Al₈Mo₃(100)-Al (C2/m), flat clean surface, cut with its top layer 0.37 Å above the next (Al) layer, termination variant 1, primitive surface cell, cell with β = 101°
functional: r2SCAN + Boltzmann transport
remark: this method missed its lab check on pure metals
surface diffuseness 1 − p (0 = fully specular): 0.128
excess resistivity × film thickness per surface, thick-film limit, mean over current directions: 154.84 μΩ cm nm
resistivity increase due to surface scattering times film thickness, per surface, for thick films carrying current along [010]: 98.75 μΩ cm nm
resistivity increase due to surface scattering times film thickness, per surface, for thick films carrying current along [001]: 208.57 μΩ cm nm
complement of the specularity parameter, 1 - p, before structural relaxation (0 for specular scattering): 0.127
slope of film resistivity versus inverse thickness per surface, thick-film limit, if surface scattering were fully diffuse: 1209.72 μΩ cm nm

clean, atomically flat Os₂Al₃-type Ru₂Al₃(110) surface, slab supercell with a 155 Å² surface area per side
functional: r2SCAN + Boltzmann transport
remark: this method missed its lab check on pure metals
surface diffuseness 1 − p (0 = fully specular): 0.419
excess resistivity × film thickness per surface, thick-film limit, mean over current directions: 21.34 μΩ cm nm
resistivity increase due to surface scattering times film thickness, per surface, for thick films carrying current along [11̄0]: 14.81 μΩ cm nm
resistivity increase due to surface scattering times film thickness, per surface, for thick films carrying current along [001]: 27.85 μΩ cm nm
complement of the specularity parameter, 1 - p, before structural relaxation (0 for specular scattering): 0.433
slope of film resistivity versus inverse thickness per surface, thick-film limit, if surface scattering were fully diffuse: 50.95 μΩ cm nm

Al-terminated P6322 Al5W(0001) with a flat, clean surface, primitive surface cell
functional: PBEsol+SOC + Boltzmann transport
remark: the same calculation in r2SCAN missed its lab check on pure metals
surface diffuseness 1 − p (0 = fully specular): 0.007
excess resistivity × film thickness per surface, thick-film limit: 0.29 μΩ cm nm
complement of the specularity parameter, 1 - p, before structural relaxation (0 for specular scattering): 0.016
slope of film resistivity versus inverse thickness per surface, thick-film limit, if surface scattering were fully diffuse: 40.96 μΩ cm nm

Pt₂Si(101)-Pt (I4/mmm), flat clean surface, surface termination: first layer 0.82 Å above second layer ((Si)), primitive in-plane cell
functional: PBEsol + Boltzmann transport
remark: the same calculation in r2SCAN missed its lab check on pure metals
surface diffuseness 1 − p (0 = fully specular): 0.724
excess resistivity × film thickness per surface, thick-film limit, mean over current directions: 18.84 μΩ cm nm
resistivity increase due to surface scattering times film thickness, per surface, for thick films carrying current along [010]: 17.22 μΩ cm nm
resistivity increase due to surface scattering times film thickness, per surface, for thick films carrying current along [101̄]: 20.53 μΩ cm nm
complement of the specularity parameter, 1 - p, before structural relaxation (0 for specular scattering): 0.678
slope of film resistivity versus inverse thickness per surface, thick-film limit, if surface scattering were fully diffuse: 26.02 μΩ cm nm

Al-terminated D513 Ni2Al3(10-10) with a flat, clean surface, 1×1 lateral periodicity
functional: PBEsol + Boltzmann transport
remark: the same calculation in r2SCAN missed its lab check on pure metals
surface diffuseness 1 − p (0 = fully specular): 0.304
excess resistivity × film thickness per surface, thick-film limit, mean over current directions: 8.66 μΩ cm nm
resistivity increase due to surface scattering times film thickness, per surface, for thick films carrying current along [12̄10]: 3.71 μΩ cm nm
resistivity increase due to surface scattering times film thickness, per surface, for thick films carrying current along [0001]: 13.63 μΩ cm nm
complement of the specularity parameter, 1 - p, before structural relaxation (0 for specular scattering): 0.239
slope of film resistivity versus inverse thickness per surface, thick-film limit, if surface scattering were fully diffuse: 28.50 μΩ cm nm

Al-terminated θ-CuAl2(110) roughened by 0.5 monolayer of its own atoms on random lattice sites, mean of 2 samples, cut with its top layer 1.35 Å above the next (Al) layer, termination variant 1, 163 Å² surface cell
functional: r2SCAN + Boltzmann transport
remark: this method missed its lab check on pure metals
surface diffuseness 1 − p (0 = fully specular): 0.907
excess resistivity × film thickness per surface, thick-film limit, mean over current directions: 11.88 μΩ cm nm
resistivity increase due to surface scattering times film thickness, per surface, for thick films carrying current along [001]: 11.11 μΩ cm nm
resistivity increase due to surface scattering times film thickness, per surface, for thick films carrying current along [11̄0]: 12.64 μΩ cm nm

MnP-type PtSi(010) carrying a lone N adsorbate in every surface cell, slab supercell with a 134 Å² surface area per side
functional: PBEsol + Boltzmann transport
remark: the same calculation in r2SCAN missed its lab check on pure metals
surface diffuseness 1 − p (0 = fully specular): 0.674
excess resistivity × film thickness per surface, thick-film limit, mean over current directions: 20.18 μΩ cm nm
resistivity increase due to surface scattering times film thickness, per surface, for thick films carrying current along [100]: 20.71 μΩ cm nm
resistivity increase due to surface scattering times film thickness, per surface, for thick films carrying current along [001]: 19.68 μΩ cm nm
diffuse electron scattering cross section per defect: 51.0 Å²
Δ(ρt)/n_d with n_d in nm⁻² (clean surface as reference): 15.25 μΩ cm nm

C54 TiSi2(001) with one surface Ti vacancy per cell, 157 Å² surface cell, with a the shortest axis and c the longest
functional: r2SCAN + Boltzmann transport
remark: this method missed its lab check on pure metals; the bare face reconstructs in this cell
surface diffuseness 1 − p (0 = fully specular): 0.709
excess resistivity × film thickness per surface, thick-film limit, mean over current directions: 11.65 μΩ cm nm
resistivity increase due to surface scattering times film thickness, per surface, for thick films carrying current along [100]: 12.44 μΩ cm nm
resistivity increase due to surface scattering times film thickness, per surface, for thick films carrying current along [010]: 10.85 μΩ cm nm
diffuse electron scattering cross section per defect: 70.2 Å²
Δ(ρt)/n_d with n_d in nm⁻² (clean surface as reference): 11.53 μΩ cm nm

Si-terminated fluorite NiSi2(111) roughened by a half-monolayer strip of its own atoms between two straight steps, cut with its top layer 0.78 Å above the next (Ni) layer, steps about 13.2 Å apart, 100 Å² surface cell
functional: r2SCAN + Boltzmann transport
remark: this method missed its lab check on pure metals
surface diffuseness 1 − p (0 = fully specular): 0.559
excess resistivity × film thickness per surface, thick-film limit, mean over current directions: 16.96 μΩ cm nm
thickness times the resistivity added by one surface of a thick film, for [101̄] current running along the steps: 13.62 μΩ cm nm
Δρ·d per surface (thick-film limit, current along [12̄1], across the steps): 20.40 μΩ cm nm

fcc Al(111) with a thin melt-quenched Ru overlayer, 29 atoms/nm² layer, averaged over 2 samples, 111 Å² surface cell
functional: r2SCAN + Boltzmann transport
remark: this method missed its lab check; a learned potential made the layer; so thin a layer can crystallize, which makes the result depend on the cell
surface diffuseness 1 − p (0 = fully specular): 0.914
excess resistivity × film thickness per surface, thick-film limit: 8.66 μΩ cm nm

fcc Rh(111) roughened by 0.25 monolayer of its own atoms on random lattice sites, mean of 2 samples, 100 Å² surface cell
functional: PBEsol + Boltzmann transport
remark: the same calculation in r2SCAN missed its lab check
surface diffuseness 1 − p (0 = fully specular): 0.868
excess resistivity × film thickness per surface, thick-film limit: 4.53 μΩ cm nm

Si-terminated fluorite CoSi2(111) with a flat, clean surface, surface termination: first layer 0.77 Å above second layer ((Co)), primitive in-plane cell
functional: PBEsol + Boltzmann transport
remark: the same calculation in r2SCAN missed its lab check on pure metals
surface diffuseness 1 − p (0 = fully specular): 0.333
excess resistivity × film thickness per surface, thick-film limit: 6.18 μΩ cm nm
complement of the specularity parameter, 1 - p, before structural relaxation (0 for specular scattering): 0.337
slope of film resistivity versus inverse thickness per surface, thick-film limit, if surface scattering were fully diffuse: 18.58 μΩ cm nm

fcc Ir(100) with one adsorbed N atom per cell, 118 Å² surface cell
functional: r2SCAN + Boltzmann transport
remark: this method missed its lab check
surface diffuseness 1 − p (0 = fully specular): 0.442
excess resistivity × film thickness per surface, thick-film limit: 3.28 μΩ cm nm
diffuse electron scattering cross section per defect: 20.7 Å²
Δ(ρt)/n_d with n_d in nm⁻² (clean surface as reference): 1.54 μΩ cm nm

L12 Al3Li(111) with 8.1 O atoms per nm², deposited at random and annealed, ensemble average over 2 supercells, each 111 Å² in surface area
functional: LAK + Boltzmann transport
remark: the same calculation in r2SCAN missed its lab check on pure metals
surface diffuseness 1 − p (0 = fully specular): 0.876
excess resistivity × film thickness per surface, thick-film limit: 12.92 μΩ cm nm

bcc W(100) with one adsorbed Ru atom per cell, 161 Å² surface cell
functional: LAK + Boltzmann transport
remark: the same calculation in r2SCAN missed its lab check; the bare face reconstructs in this cell
surface diffuseness 1 − p (0 = fully specular): 0.638
excess resistivity × film thickness per surface, thick-film limit: 14.62 μΩ cm nm
diffuse electron scattering cross section per defect: 44.4 Å²
Δ(ρt)/n_d with n_d in nm⁻² (clean surface as reference): 10.18 μΩ cm nm

Pmmn Cu3Al(100) with 16.3 O atoms per nm², deposited at random and annealed, mean of 2 samples, 92 Å² surface cell, with the a axis shorter than b
functional: PBEsol + Boltzmann transport
remark: the same calculation in r2SCAN missed its lab check on pure metals
surface diffuseness 1 − p (0 = fully specular): 0.757
excess resistivity × film thickness per surface, thick-film limit, mean over current directions: 12.21 μΩ cm nm
resistivity increase due to surface scattering times film thickness, per surface, for thick films carrying current along [001]: 11.55 μΩ cm nm
resistivity increase due to surface scattering times film thickness, per surface, for thick films carrying current along [010]: 12.87 μΩ cm nm